First-principles data

| Formula | Method | Result |
|---|---|---|
| cubic ZrN(100)/tetragonal MgF$_2$(100) stack | r2SCAN+rVV10 | shortest nearest-neighbour distance across the interface 2.28 angstrom; interface dipole Δ -1.34 eV |
| cubic YB$_{12}$(100)/scheelite-type CaZnF$_4$(001) stack | r2SCAN+rVV10 | shortest nearest-neighbour distance across the interface 1.54 angstrom; interface dipole Δ 0.45 eV |
| I41/amd YSi2(001) on Cmcm AgCuS(010) | r2SCAN+rVV10 | shortest nearest-neighbour distance across the interface 2.41 angstrom; interface dipole Δ -0.82 eV |
| P63/mmc Co(10-10) on Fm-3m BaSe(100) | r2SCAN+rVV10 | shortest nearest-neighbour distance across the interface 2.52 angstrom; interface dipole Δ 2.23 eV |
| hexagonal Ru(0001)/hexagonal AcCl$_3$(11$\bar{2}$0) stack | r2SCAN+rVV10 | shortest nearest-neighbour distance across the interface 2.45 angstrom; interface dipole Δ 0.76 eV |
| NaCl-type NdTe(100)/X$_1$-La$_2$SiO$_5$(010) stack | r2SCAN+rVV10 | shortest nearest-neighbour distance across the interface 2.32 angstrom; interface dipole Δ 0.93 eV |
| P6222 NbGe2(10-10) on F-43m InP(110) | r2SCAN+rVV10 | shortest nearest-neighbour distance across the interface 2.37 angstrom; interface dipole Δ -0.85 eV |
| tetragonal Mo$_5$Si$_3$(100)/tetragonal Y$_2$Ge$_2$O$_7$(001) stack | r2SCAN+rVV10 | shortest nearest-neighbour distance across the interface 1.80 angstrom |
| hexagonal V$_2$AlC(0001)/PbFCl-type NdSF(001) stack | r2SCAN+rVV10 | shortest nearest-neighbour distance across the interface 2.34 angstrom; interface dipole Δ 0.25 eV |
| cubic C(100)/hexagonal Sc$_2$O$_2$S(0001) stack | r2SCAN+rVV10 | shortest nearest-neighbour distance across the interface 1.42 angstrom |
| cubic TaN(100)/tetragonal Ba$_2$CaWO$_6$(110) stack | r2SCAN+rVV10 | shortest nearest-neighbour distance across the interface 2.15 angstrom; interface dipole Δ 1.54 eV |
| CsCl-type NdHg(100)/monoclinic Ga$_2$O$_3$(100) stack | r2SCAN+rVV10 | shortest nearest-neighbour distance across the interface 2.20 angstrom; interface dipole Δ -0.64 eV |
| cubic VN(100)/tetragonal Sr$_2$TiO$_4$(001) stack | r2SCAN+rVV10 | shortest nearest-neighbour distance across the interface 1.84 angstrom; interface dipole Δ 2.20 eV |
| rhombohedral PdCoO$_2$(01$\bar{1}$2)/rhombohedral TlBiTe$_2$(11$\bar{2}$0) stack | r2SCAN+rVV10 | shortest nearest-neighbour distance across the interface 2.39 angstrom; interface dipole Δ 0.50 eV |
| cubic VN(100)/hexagonal Al$_5$C$_3$N(0001) stack | r2SCAN+rVV10 | shortest nearest-neighbour distance across the interface 2.01 angstrom; interface dipole Δ 0.35 eV |
| tetragonal TiAlN$_2$(001) [rock salt (100)]/C-type Ho$_2$O$_3$(110) stack | r2SCAN+rVV10 | shortest nearest-neighbour distance across the interface 1.77 angstrom; interface dipole Δ 1.99 eV |
| fcc Ni(110)/orthorhombic LaYO$_3$(100) stack | r2SCAN+rVV10 | shortest nearest-neighbour distance across the interface 1.92 angstrom; interface dipole Δ 1.43 eV |
| cubic ScAl$_3$(110)/rhombohedral CuRhO$_2$(01$\bar{1}$2) stack | r2SCAN+rVV10 | shortest nearest-neighbour distance across the interface 1.95 angstrom; interface dipole Δ -1.08 eV |
| rhombohedral Y$_2$C(0001)/orthorhombic GeSe(100) stack | r2SCAN+rVV10 | shortest nearest-neighbour distance across the interface 2.83 angstrom; interface dipole Δ 0.05 eV |
| α-Ta(110)/tetragonal Si$_3$Ge(112) [diamond structure (110)] stack | r2SCAN+rVV10 | shortest nearest-neighbour distance across the interface 2.46 angstrom; interface dipole Δ 0.12 eV |
| tetragonal CoPt(100)/C-type Ho$_2$O$_3$(110) stack | r2SCAN+rVV10 | shortest nearest-neighbour distance across the interface 1.89 angstrom; interface dipole Δ 2.26 eV |
| MAX-phase Zr$_2$InN(0001)/PbFCl-type CaHBr(001) stack | r2SCAN+rVV10 | shortest nearest-neighbour distance across the interface 2.81 angstrom; interface dipole Δ 1.31 eV |
| cubic Laves phase YPt$_2$(111)/orthorhombic SrV$_2$O$_6$(001) stack | r2SCAN+rVV10 | shortest nearest-neighbour distance across the interface 2.13 angstrom; interface dipole Δ -1.29 eV |
| rhombohedral HgIn(10$\bar{1}$4)/h-YInO$_3$(11$\bar{2}$0) stack | r2SCAN+rVV10 | shortest nearest-neighbour distance across the interface 2.17 angstrom; interface dipole Δ 0.66 eV |
| TaN(10$\bar{1}$1) (P$\bar{6}$m2)/monoclinic Cu$_2$GeSe$_3$(010) stack | r2SCAN+rVV10 | shortest nearest-neighbour distance across the interface 2.56 angstrom; interface dipole Δ -0.35 eV |
| I4/mmm MoSi2(001) on P-3m1 Rb2PtC2(10-10) | r2SCAN+rVV10 | shortest nearest-neighbour distance across the interface 3.22 angstrom; interface dipole Δ 2.79 eV |
| P6/mmm LaCu2(10-10) on Pnma LaYO3(100) | r2SCAN+rVV10 | shortest nearest-neighbour distance across the interface 1.99 angstrom; interface dipole Δ 1.71 eV |
| monoclinic MoO$_2$(10$\bar{1}$)/α-SrTa$_2$O$_6$(100) stack | r2SCAN+rVV10 | shortest nearest-neighbour distance across the interface 1.95 angstrom; interface dipole Δ 2.08 eV |
| α-Al(110)/monoclinic InGa$_3$N$_4$(010) [wurtzite (11-20)] stack | r2SCAN+rVV10 | shortest nearest-neighbour distance across the interface 1.86 angstrom; interface dipole Δ 0.01 eV |
| cubic MgAu(100)/tetragonal AgTcO$_4$(001) stack | r2SCAN+rVV10 | shortest nearest-neighbour distance across the interface 1.93 angstrom; interface dipole Δ -2.15 eV |
| bcc Nb(110)/monoclinic MgWO$_4$(010) stack | r2SCAN+rVV10 | shortest nearest-neighbour distance across the interface 2.16 angstrom; interface dipole Δ 1.10 eV |
| Fm-3m HoAs(100) on R-3m Al4C3(0001) | r2SCAN+rVV10 | shortest nearest-neighbour distance across the interface 2.62 angstrom; interface dipole Δ 0.32 eV |